Computed values

| crystal | space group | system | method | remark | result | expt. |
|---|---|---|---|---|---|---|
| GeMg8Si3 | Pm-3m | - | PBE0 | - | calculated band gap 1.14 eV | - |
| tetragonal CsO2 | I4/mmm | Rb substituting for Cs, 1 in 8 | DFT-LDA | doubtful | density of states within about 0.4 eV of the Fermi level 1.310 states/eV per atom | - |
| CNa4O6Zr | C2 | (100) surface, 4.7 Å film | DFT-LDA | - | electron affinity 1.94 eV | - |
| BN | F-43m | (110) surface, 6.4 Å film | HSEsol | - | calculated band gap 3.60 eV | bulk BN (zinc blende, F-43m): band gap 6.1 eV (indirect) |
| Fe2SeTe | P-6m2 | (11-20) surface, 3.9 Å film | PET-OMat-S (machine-learned potential) | - | surface energy 0.08 J/m2 | - |
| Hf2CSn MAX phase | P63/mmc | - | RPBE | - | density of states within about 0.4 eV of the Fermi level 0.350 states/eV per atom | - |
| ZnSc2N2F2 | F-43m | - | DFT (PBE) | - | energy of formation -1.85 eV/atom | - |
| SnGe2 | P-3m1 | (10-11) surface, 10.3 Å film, hydrogen-capped | PBEsol+D3(BJ) | - | ionization energy 4.40 eV | - |
| 2H-aluminum nitride | - | (10-10) surface, 10.8 Å film | PET-MAD-S 1.6 (machine-learned potential) | - | surface energy 2.36 J/m2 | - |
| zirconium mononitride (ZrN) | P63/mmc | V_N^{×} defect, 36-atom cell, N-rich | r2SCAN meta-GGA | - | defect formation energy 3.75 eV | - |
| TiNbRu4Al2 | R-3m | - | PW91 | doubtful | density of states within about 0.4 eV of the Fermi level 0.463 states/eV per atom | - |
| LiCoF4 | P21/c | (010) surface, 7.2 Å film | r2SCAN meta-GGA | not the ground state | ionization energy 8.23 eV | - |
| GeInScSe4 | I-4m2 | - | r2SCAN meta-GGA | - | density of states within about 0.4 eV of the Fermi level 0.172 states/eV per atom | - |
| PbCdTe2 | R-3m | - | PET-OMat-S (machine-learned potential) | - | bulk modulus 41 GPa | - |
| NbS2Se2W | Pm | - | GFN1-xTB (tight binding) | - | density of states within about 0.4 eV of the Fermi level 0.546 states/eV per atom | - |
| CuHf | Pm-3m | (110) surface, 9.0 Å film | DFT (PBE) | - | work function 3.88 eV | - |